HCOOH* → HCOO* + H* on Mo(321) already carrying 6.3 × 10¹⁴ Br adatoms/cm², lateral cell area: 1.11 nm² / harmonic transition-state theory on RPBE//rev-vdW-DF2 (remark: any barrier to entering the layer is left out) / decadic logarithm of the reactive sticking coefficient at 300 °C in the absence of blocking by the layer -8.7
reaction Ir(MeCp)(cod)* → Ir(cyclo[C(CH2)CHCHCHCH])(cod)* + H* on Ir(211) precovered with 7.7 NH per nm², 1.82 nm² cell, cod: 1,5-cyclooctadiene / harmonic transition-state theory on RPBE//rev-vdW-DF2 (remark: may be too fast, as any rise to the separated fragments isn't counted) / decadic logarithm of the reactive sticking coefficient at 300 °C in the absence of blocking by the layer -21.2
the reaction AlI3* → AlI2* + I* on Al/Ni-terminated NiAl(110) precovered with 3.0 (EtCp) per nm², 1.64 nm² cell / harmonic transition-state theory on r2SCAN+rVV10//rev-vdW-DF2 (remark: the same calculation in rev-vdW-DF2 missed its lab check on clean surfaces' barriers; the saddle has no imaginary mode on a rigid slab; any barrier to entering the layer is left out; may be too fast, as any rise to the separated fragments isn't counted) / decadic logarithm of the reactive sticking coefficient at 300 °C in the absence of blocking by the layer -0.7
the reaction CoCl2* → CoCl* + Cl* on Si-terminated CoSi2(111) precovered with 5.4 CH3 per nm², 1.12 nm² cell / harmonic transition-state theory on r2SCAN+rVV10//rev-vdW-DF2 (remark: the same calculation in rev-vdW-DF2 missed its lab check on clean surfaces' barriers; the saddle has no imaginary mode on a rigid slab; the surface itself rearranges) / decadic logarithm of the reactive sticking coefficient at 300 °C in the absence of blocking by the layer 0.0